Simulation summary

Zr5BBi3 [P6_3/mcm]; DFT (r2SCAN); states at the Fermi level per eV per atom of its element (Zr 4d) 0.48; states at the Fermi level per eV per atom of its element (B 2p) 0.10; states at the Fermi level per eV per atom of its element (Bi 6s) 0.015; states at the Fermi level per eV per atom of its element (Bi 6p) 0.056
Tl3(SeO4)2 [R-3m]; r2SCAN+rVV10; electrons per atom (filled shells, Tl 6s) 1.7; band centre from the Fermi level (filled shells, Tl 6s) -3.44 eV; electrons per atom (filled shells, Tl 6p) 0.6; band centre from the Fermi level (filled shells, Tl 6p) -4.57 eV; electrons per atom (filled shells, Se 4p) 1.4; band centre from the Fermi level (filled shells, Se 4p) -6.77 eV
cubic perovskite CaCoH3; DFT (r2SCAN); distance to the next valence band of its spin 0.00 eV
Sr4AsP2 [I-42d]; r2SCAN+rVV10; plasma frequency 1.69 eV; rms Fermi velocity 1.78 ×10⁵ m/s; resistivity times mean free path 34.6 ×10⁻¹⁶ Ω m²; lowest plasma frequency 1.68 eV; highest plasma frequency 1.69 eV; resistivity times mean free path along best axis 34.4 ×10⁻¹⁶ Ω m²
BaAt2O7H2 [C2/c]; DFT (r2SCAN); mean Bader basin volume (Ba) 23.4 Å³; mean Bader basin volume (At) 18.9 Å³; mean Bader basin volume (O) 16.0 Å³; mean Bader basin volume (H) 1.6 Å³
Cs2BaThSe4 [P2/m]; hybrid DFT (HSE06); calculated least direct gap 2.61 eV; calculated band gap with spin-orbit coupling 2.54 eV; calculated least direct gap with spin-orbit coupling 2.54 eV
Mn6Ru6Ga3Ge [R-3m]; DFT (r2SCAN); states at the Fermi level 0.50 per eV per atom
Al3BC3 [P63cm]; DFT (r2SCAN); electron density of states mass 1.4 m_e; effective density of conduction states at 300 K 4.3e+19 per cm³; distance to the next conduction band 0.21 eV; hole mass 1.3 m_e; hole density of states mass 2.8 m_e; effective density of valence states at 300 K 1.2e+20 per cm³
CoPO4·H2O [C2/c]; hybrid DFT (HSE06); calculated least direct gap 2.89 eV
MgAu2Sn [Pm]; DFT (r2SCAN); nearest neighbours (Au–Sn) 2.73 Å; nearest neighbours (Mg–Au) 2.83 Å; nearest neighbours (Au–Au) 2.85 Å
Cs3Rb3CdBr8 [R-3m]; r2SCAN+rVV10; electron mass (in the ab plane) 0.53 m_e; electron mass (along c) 0.54 m_e
Cu2MnGeTe4 [I-42m]; r2SCAN+rVV10; electron density of states mass 0.45 m_e; effective density of conduction states at 300 K 7.6e+18 per cm³; distance to the next conduction band of its spin 0.73 eV; hole mass 0.64 m_e; hole density of states mass 0.92 m_e; effective density of valence states at 300 K 2.2e+19 per cm³
LaRuAl4Si2 [P4/mmm]; DFT (r2SCAN); mean Bader basin volume (La) 21.8 Å³; mean Bader basin volume (Ru) 37.5 Å³; mean Bader basin volume (Al) 8.3 Å³; mean Bader basin volume (Si) 26.7 Å³
Ba2BiI [R-3m]; r2SCAN+rVV10 shifted to the HSE06 gap; refractive index at long wavelengths 2.60; electronic permittivity 6.74; refractive index at 589 nm 3.01; birefringence at long wavelengths 0.037; birefringence at 589 nm 0.042; onset of direct absorption at 1 per μm 1.48 eV
YPt2In2 [P-3m1]; DFT (r2SCAN); permittivity at 633 nm (ε1) -0.71; permittivity at 633 nm (ε2) 25
PtSiS [P2_13]; hybrid DFT (HSE06); calculated band gap 1.95 eV